Calculated properties

Calculations on HfCl4 adsorbed on a full inhibitor layer of ethanethiol (bound by EtSH → C2H5S* + ½ H2; 6.1 per nm²), less one molecule per cell, on bare Cu(111) (1.48 nm² cell) with r²SCAN+rVV10 (remark: the inhibitors move aside, over an unknown barrier) yield a d(Cl_ads–Cu_surf), shortest of 2.57 angstrom, a shortest Hf–S distance between the molecule and an inhibitor (Hf in the molecule, S in the inhibitor) of 2.68 angstrom, a Δz of the precursor's Hf from the undisturbed layer's top heavy atom, positive above it of -0.6 angstrom and a sum of the Bader net atomic charges over the adsorbed molecule of -0.18 e.
Calculations on antipolar o-Hf₀.₅Zr₀.₅O₂ (Pbca) with 3.12% of cation sites occupied by Y and 3.12% by Ta (stress-free, Hf₁₅Zr₁₅YTaO₆₄ SQS supercell, one configuration) with HSE06 on r²SCAN+rVV10 geometries (remark: not checked against measurements) yield a HOMO offset relative to the polar orthorhombic Pca2_1 phase, with levels aligned at the anions of -0.13 eV and a ΔEC relative to the polar Pca21 phase (aligned at the anions) of -0.10 eV.
Calculations on Pca2₁ Hf₀.₅Zr₀.₅O₂ with Ga on 9.38% and V on 9.38% of the cation sites (stress-free, Hf₁₃Zr₁₃Ga₃V₃O₆₄ SQS supercell, one configuration) with PBEsol (remark: not checked against measurements) yield a mean electronic dielectric constant of 5.62.
Calculations on an O atom (in C2H5O; bonded to C, and to 2 Hf of the surface) of reacted EtOH (split into C2H5O (on Hf) and H (on O)) on bare monoclinic HfO2(001) (coverage 0.95 per nm²) with HSE06 ΔSCF on r²SCAN+rVV10 geometries (remark: its lab check passed, but had no case like this; the surface is metastable, as it has a lower form; other products may be lower) yield an O 1s binding energy (referenced to the vacuum level of the adsorbate-free surface, calibrated to one measured line) of 537.23 eV and a XPS chemical shift of O 1s from the substrate component of 1.18 eV.
With LAK on r²SCAN geometries, we obtain for an In atom (bonded to 5 O; to 6 O without the defect; 2.44 Å from the defect) at an O vacancy (charge 0; the missing O was bonded to 3 In and 1 Ga; nearest metals Ga at 1.6 Å, In at 1.9 Å, In at 2.4 Å, In at 2.4 Å and Ga at 3.5 Å) in amorphous phase of In-Ga-Zn-O with 2:1:2 cation stoichiometry (remark: such values missed their lab check, which had only other elements; a learned potential made the glass) a ¹¹⁵In quadrupolar coupling constant C_Q of 113 MHz.
With PBE0-D3(BJ)//ωB97X-D3(BJ), we obtain for the gas-phase dissociative ionization e⁻ + Mo(tBu)F5 → Mo(tBu)F4 + F⁺ + 2 e⁻ (remark: not checked against measurements) a thermodynamic threshold (T = 0 K) of 20.66 eV.
With LDA on r²SCAN+rVV10 geometries, we obtain for a free-standing (01-11) film of 6 cation layers cut from hexagonal (P-3m1) La2O3 (indexed on a 3.9 × 3.9 × 6.1 Å cell, 2×1 cell, with 3 H2O taken up on each face per 55 Å² cell) (remark: not checked against measurements; sensitive to the arrangement of H) an absolute electrostatic potential energy difference between the vacuum regions on either side of the slab of 0.00 eV.
With r²SCAN-D4//ωB97X-D3(BJ), we obtain for the gas-phase ion-pair formation e⁻ + Ti(SiMe3)Cl3 → TiCl3⁻ + SiMe3⁺ + e⁻ (remark: not checked against measurements) a thermodynamic threshold (T = 0 K) of 6.34 eV.
Calculations on a N vacancy defect next to a Si-on-N antisite (VN–SiN) in β-silicon nitride (N sites: CN = 3 to Si, d_avg = 1.73 Å, and CN = 3 to Si, d_avg = 1.74 Å, M = 0 μB (q = 0), 1 μB (q = -1), metastable at q = -1) with DD-r²SCAN (remark: one charge is never the lowest (negative U); such values missed their lab check) yield a classical (Franck-Condon) emission energy for radiative electron capture at charge 0 of 1.87 eV, an E_opt (vertical), electron photoionization to the conduction band from charge -1 of 3.44 eV, a vertical PL energy, valence band hole captured by the defect at q = -1 of 3.51 eV and a vertical absorption energy for exciting a valence band electron to the defect at charge 0 of 5.08 eV.
With LAK + Landauer transport, we obtain for S substituting for Ru at the Σ9 (221)[1-10] symmetric tilt grain boundary in CsCl-type RuAl (1.25 solute atoms per nm²) (remark: the same calculation in r2SCAN missed its lab check on pure metals' clean boundaries; may not be converged) a segregation-induced change in GB specific resistance of 0.259 fΩ m², a specific resistance (resistance × area) of 1.16 fΩ m², an electron reflection coefficient R (mean) of 61.5 % and a Landauer conductance divided by cross-sectional area of 0.5300 ×10¹⁵ S/m².
Calculations on an isolated pair of neutral He and F atoms (lowest electronic state found, head-on collision, by centre-of-mass energy) with scalar-relativistic Hartree-Fock (remark: not checked against measurements) yield a distance of closest approach r0 at E = 1000 eV of 0.1309 angstrom and a distance of closest approach r0 at E = 3000 eV of 0.0605 angstrom.
Calculations on a Zn atom (bonded to 4 O at 1.95 to 2.06 Å) in a-InGaZnO₄ obtained at a quenching rate of 3 K ps⁻¹ (quenched structure 7, no defects) with LAK on r²SCAN geometries (remark: such values missed their lab check; a learned potential made the glass) yield a C_Q(⁶⁷Zn) of 29.0 MHz.